When the complex formed by an aluminum substitutional and a gold substitutional in diamond cubic silicon in Fd-3m (charge +1, spin 1/2, about Cs symmetry, nucleus: Si with 4 Si at 2.35 to 2.36 Å, 3.74 Å from the atom with the most spin, mean of 2 alike) is calculated with r2SCAN on HSE06 geometries (remark: the isotropic part lacks core polarization), the ²⁹Si Fermi contact term is -15.7 MHz and the axial component b of the ²⁹Si hyperfine tensor (A∥ = a + 2b) is -4.24 MHz.